Calculations on the cadmium tin sulfide CdSn2S3 (I4/mmm, #139) with MACE-MPA-0 (machine-learned potential) yield an elastic stiffness c11 of 66.92 GPa, an elastic stiffness c12 of 36.71 GPa, an elastic stiffness c13 of 8.42 GPa, an elastic stiffness c33 of 19.87 GPa and an elastic stiffness c44 of -24.16 GPa.

With EAM (force field), we obtain for intermetallic Zr4AuCu (I422, #97) an elastic stiffness c11 of 112.9 GPa, an elastic stiffness c12 of 117.6 GPa, an elastic stiffness c13 of 94.00 GPa, an elastic stiffness c33 of 150.0 GPa and an elastic stiffness c44 of 30.59 GPa.

Calculations on SrPdSb2O6 (R3) (on the lattice of SrPdBi2O6) with DFT-PBEsol yield an elastic stiffness c11 of 69.87 GPa, an elastic stiffness c12 of 84.72 GPa, an elastic stiffness c13 of 12.32 GPa, an elastic stiffness c33 of 22.11 GPa and an elastic stiffness c44 of 2.50 GPa.

Calculations on intermetallic Fe2MnPd (Fm-3m, #225) with SevenNet-l3i5 (machine-learned potential) yield an elastic stiffness c11 of 205.1 GPa, an elastic stiffness c12 of 249.2 GPa and an elastic stiffness c44 of -1.91 GPa.

Calculations on IrMo4Al5 (P4/mmm) with PET-OMat-S (machine-learned potential) yield an elastic stiffness c11 of 304.4 GPa, an elastic stiffness c12 of 104.7 GPa, an elastic stiffness c13 of 131.6 GPa, an elastic stiffness c33 of 229.9 GPa and an elastic stiffness c44 of 92.54 GPa.

With PET-OMat-S (machine-learned potential), we obtain for KYCl2Br2 (R3m) an elastic stiffness c11 of 23.69 GPa, an elastic stiffness c12 of 34.86 GPa, an elastic stiffness c13 of 14.42 GPa, an elastic stiffness c33 of 26.44 GPa and an elastic stiffness c44 of 11.60 GPa.

With rev-vdW-DF2, we obtain for LiO2Br (P4_2/ncm, #138) (fixed LiO2Cl cell) an elastic stiffness c11 of 44.54 GPa, an elastic stiffness c12 of 39.06 GPa, an elastic stiffness c13 of 22.06 GPa, an elastic stiffness c33 of 27.52 GPa and an elastic stiffness c44 of -16.64 GPa.

Calculations on intermetallic RhPtAl2 (Fm-3m, #225) with DFT-PBEsol (remark: doubtful: the cell is unstable against strain in DFT) yield an elastic stiffness c11 of 174.1 GPa, an elastic stiffness c12 of 224.7 GPa and an elastic stiffness c44 of 105.2 GPa.

Calculations on beta-titanium with DFT-PBEsol (remark: doubtful: the cell is unstable against strain in DFT) yield an elastic stiffness c11 of 100.8 GPa, an elastic stiffness c12 of 119.5 GPa and an elastic stiffness c44 of 39.19 GPa.

With DFT-PBEsol, we obtain for intermetallic TaTi5Co2 (P-4m2, #115) (remark: doubtful: the cell is unstable against strain in DFT) an elastic stiffness c11 of 215.2 GPa, an elastic stiffness c12 of 138.7 GPa, an elastic stiffness c13 of 123.2 GPa, an elastic stiffness c33 of 259.2 GPa and an elastic stiffness c44 of -0.70 GPa.

With PET-OMat-S+D3(BJ) (machine-learned potential), we obtain for Na2MnSnS4 (I-4) (remark: doubtful: it relaxed to a cell whose proportions differ from the given one's by over 8%) an elastic stiffness c11 of 67.65 GPa, an elastic stiffness c12 of 32.33 GPa, an elastic stiffness c13 of 28.30 GPa, an elastic stiffness c33 of 20.11 GPa, an elastic stiffness c44 of 14.06 GPa and a highest Γ-point phonon frequency of the simulation cell of 345.5 1/cm.

Calculations on PtRh3Al4 (Im-3m) with DFT-r2SCAN (remark: doubtful: the cell is unstable against strain in DFT) yield an elastic stiffness c11 of 174.8 GPa, an elastic stiffness c12 of 230.2 GPa and an elastic stiffness c44 of 115.0 GPa.

Calculations on Cs3MoO3H3 (R3) with PET-MAD-S 1.6+D3(BJ) (machine-learned potential) yield an elastic stiffness c11 of 21.31 GPa, an elastic stiffness c12 of 40.09 GPa, an elastic stiffness c13 of 23.60 GPa, an elastic stiffness c33 of 23.51 GPa and an elastic stiffness c44 of 9.02 GPa.

With optB88-vdW, we obtain for InBN2 (R3m, #160) (remark: doubtful: the cell is unstable against strain in DFT) an elastic stiffness c11 of -388.9 GPa, an elastic stiffness c12 of 718.7 GPa, an elastic stiffness c13 of 102.3 GPa, an elastic stiffness c33 of 486.0 GPa and an elastic stiffness c44 of 39.23 GPa.

Calculations on ScRhH6 (R-3m) (on the lattice of YRhH6) with DFT-PBEsol yield an elastic stiffness c11 of 114.9 GPa, an elastic stiffness c12 of 26.48 GPa, an elastic stiffness c13 of 28.26 GPa, an elastic stiffness c33 of 114.4 GPa and an elastic stiffness c44 of -1.84 GPa.

With EAM (force field), we obtain for Ti3Co2Cu2 (I4/mmm) an elastic stiffness c11 of 122.5 GPa, an elastic stiffness c12 of 122.5 GPa, an elastic stiffness c13 of 112.2 GPa, an elastic stiffness c33 of 146.8 GPa and an elastic stiffness c44 of 79.32 GPa.

Calculations on intermetallic Ni5FeCo4 (P4/mmm, #123) with DFT-r2SCAN (remark: doubtful: the cell is unstable against strain in DFT) yield an elastic stiffness c11 of 201.9 GPa, an elastic stiffness c12 of 235.8 GPa, an elastic stiffness c13 of 151.3 GPa, an elastic stiffness c33 of 342.5 GPa and an elastic stiffness c44 of 107.1 GPa.

With DFT-r2SCAN, we obtain for the silver copper antimonide AgCu2Sb4 (R-3m, #166) an elastic stiffness c11 of 90.82 GPa, an elastic stiffness c12 of 62.14 GPa, an elastic stiffness c13 of 59.65 GPa, an elastic stiffness c33 of 63.48 GPa and an elastic stiffness c44 of -0.05 GPa.

With PET-MAD-S 1.6 (machine-learned potential), we obtain for the sodium aluminum fluoride Na2AlF6 (P-3m1, #164) (at 15 gigapascals) an elastic stiffness c11 of 169.0 GPa, an elastic stiffness c12 of 92.88 GPa, an elastic stiffness c13 of 91.28 GPa, an elastic stiffness c33 of 150.9 GPa and an elastic stiffness c44 of -4.52 GPa.

With MACE-MPA-0 (machine-learned potential), we obtain for In (Im-3m) an elastic stiffness c11 of 32.31 GPa, an elastic stiffness c12 of 33.87 GPa and an elastic stiffness c44 of 6.02 GPa.

Calculations on Ti2WGa2 (P4/mbm) with PET-OMat-S (machine-learned potential) yield an elastic stiffness c11 of 191.0 GPa, an elastic stiffness c12 of 210.6 GPa, an elastic stiffness c13 of 99.62 GPa, an elastic stiffness c33 of 212.1 GPa and an elastic stiffness c44 of 106.2 GPa.

With SevenNet-0 (machine-learned potential), we obtain for intermetallic Ag2CuSn (Fm-3m, #225) an elastic stiffness c11 of 63.22 GPa, an elastic stiffness c12 of 89.06 GPa and an elastic stiffness c44 of 19.61 GPa.

Calculations on the ruthenium germanide Ru2Ge (P6_3/mmc, #194) with PET-OMat-S (machine-learned potential) yield an elastic stiffness c11 of 188.0 GPa, an elastic stiffness c12 of 318.1 GPa, an elastic stiffness c13 of 158.1 GPa, an elastic stiffness c33 of 311.8 GPa and an elastic stiffness c44 of 20.51 GPa.

Calculations on the potassium indium oxide KInO2 (R-3m, #166) (fixed AgInO2 cell) with SevenNet-l3i5 (machine-learned potential) yield an elastic stiffness c11 of 184.9 GPa, an elastic stiffness c12 of 80.02 GPa, an elastic stiffness c13 of 90.82 GPa, an elastic stiffness c33 of 331.1 GPa and an elastic stiffness c44 of -72.64 GPa.